Calculated properties

Calculations on an MFM capacitor of tetragonal (P4mm) BaTiO3 (001) with its Rh-terminated RhAl(001) top and bottom electrodes shorted (17 cation layers, BaO-terminated, CsCl-type RhAl strained to match the film, abrupt interfaces, single domain, layers numbered from the interface the polarization points away from) with r2SCAN+rVV10 (remark: not checked against measurements; the electrode is strained by up to 5.7%) yield a mean cation Bader charge in cation plane 7 of 1.56 e, a mean cation Bader charge in cation plane 8 of 2.29 e, a mean cation Bader charge in cation plane 9 of 1.56 e, a mean cation Bader charge in cation plane 10 of 2.29 e, a mean cation Bader charge in cation plane 11 of 1.56 e and a mean cation Bader charge in cation plane 12 of 2.29 e.